First-principles data

Formula, Space group, Method, Electron effective mass [mₑ]
LiAlSe2, "R3m, rhombohedral", PBEsol+D3(BJ), 0.18